First-principles data

Within harmonic transition-state theory on r²SCAN+rVV10//rev-vdW-DF2, the bond scission of adsorbed CH2N that gives CH2* and N* on rhodium (111) (remark: the same calculation in rev-vdW-DF2 missed its lab check on barriers; the slab's lower magnetic state isn't used) is found to have a log10 of the forward rate constant in s⁻¹ (200 °C) of -2.6, a log10 of the forward rate constant in s⁻¹ (300 °C) of 0.2, a log10 of the forward rate constant in s⁻¹ (400 °C) of 2.2 and a log10 of the backward rate constant in s⁻¹ (300 °C, per site at unit coverages) of -2.0. the reaction cyclo[CH(Si)CHCHCHCH]* → (Cp)* + Si* on Ni-terminated δ-Ni2Si(100) (axes b < a < c) was studied in harmonic transition-state theory on rev-vdW-DF2 (remark: this method missed its lab check on barriers), where its log10 of the forward rate constant in s⁻¹ (200 °C) equals 6.6, its log10 of the forward rate constant in s⁻¹ (300 °C) equals 7.9 and its log10 of the forward rate constant in s⁻¹ (400 °C) equals 8.7. Within harmonic transition-state theory on rev-vdW-DF2, the bond scission of adsorbed CHCHCCH that gives CHCHCC* and H* on ruthenium (10-15) (remark: this method missed its lab check on barriers) is found to have a log10 of the forward rate constant in s⁻¹ (200 °C) of 8.7, a log10 of the forward rate constant in s⁻¹ (300 °C) of 9.5, a log10 of the forward rate constant in s⁻¹ (400 °C) of 10.1 and a log10 of the backward rate constant in s⁻¹ (300 °C, per site at unit coverages) of 6.4. Within harmonic transition-state theory on rev-vdW-DF2, the reaction Al(CH3)Cl2* → Al(CH3)Cl* + Cl* on Mo(321) (remark: this method missed its lab check on barriers; the saddle is mainly another motion than the bond's breaking; further bonds break past the saddle) is found to have a log10 of the forward rate constant in s⁻¹ (200 °C) of 12.7, a log10 of the forward rate constant in s⁻¹ (300 °C) of 12.7, a log10 of the forward rate constant in s⁻¹ (400 °C) of 12.8, a log10 of the backward rate constant in s⁻¹ (300 °C, per site at unit coverages) of 7.5 and a log10 of the reaction probability per collision from the gas (300 °C) of 0.0.